Q: What does MS1 give for a thin film exposing the (110) face of CuAgYLa (t ≈ 8 Å, outermost Ag atoms replaced with Au)?
A: The density of states within about 0.2 eV of the Fermi level is 0.804 states/eV per atom.

Task: estimate the DFT-HSE06 result for the (110) surface of NbMnRuIr (space group F-43m) (4.4 Å film) (remark: doubtful: it includes the strain energy of another functional's geometry).
Answer: surface energy 2.53 J/m²

Task: estimate the DFT (LDA) result for Sc$_2$S (space group P6$_3$mc, #186).
Answer: density of states within about 0.4 eV of the Fermi level 0.988 states/eV per atom

Q: What does AM05 give for a (11-20) film of KPtF6 (about 7 Å thick, with N for the outermost F)?
A: The work function is 6.82 eV.

Task: estimate the DFT-r2SCAN result for Mo substituting for Cr in Pt$_6$CrNb (space group P4/mmm, #123) (on 1 of 4 sublattice sites).
Answer: substitution energy 0.98 eV

Task: estimate the DFT-r2SCAN result for B substituting for S (site 1 of 2) in Sc8P3S4O (space group R-3m) (1 in 8).
Answer: density of states within about 0.4 eV of the Fermi level 0.352 states/eV per atom

Q: What does HSE06+D3(BJ) give for As substituting for Se (site 3 of 3) in ordered GeS$_{0.5}$Se$_{1.5}$ (space group Cm, #8) (16.7% As doping)?
A: The computed widest gap near the Fermi level is 1.347 eV, the computed gap between filled and empty levels is 1.347 eV, the net spin moment of the cell is 1 μB and the largest spin moment on one atom is 0.404 μB.

Q: What does DFT-PBEsol give for ordered InSb$_{0.75}$P$_{0.25}$ (space group P$\bar{4}$3m, #215)?
A: The volume is 32.2 Å³ per atom.

Q: What does r2SCAN+SOC give for the Mo$_4$V$_3$ (100) surface (space group I4/mmm, #139) (6.1-Å-thick slab)?
A: The density of states within about 0.2 eV of the Fermi level is 1.097 states/eV per atom.

Q: What does DFT-PBEsol give for a thin film exposing the (0001) face of CoIr$_4$ (t$_{film}$ ≈ 11 Å, surface ∥ parent {111}_cubic, outermost Ir → Pt)?
A: The mean distance to the nearest neighbour is 2.586 Å, the height between the outermost atoms is 8.614 Å and the distance from a replaced site to the nearest atom of the rest of the film is 2.788 Å.

Task: estimate the MS2 result for Ge substituting for Pb (site 5 of 6) in Pb$_6$S$_2$Se$_3$Te (space group Pm, #6) (on 1 of 12 sublattice sites).
Answer: computed widest gap near the Fermi level 0.673 eV and computed gap between filled and empty levels 0.673 eV

Task: estimate the DFT-HSE06 result for W$_2$VSi$_6$ (space group C222, #21).
Answer: computed band gap 0.00 eV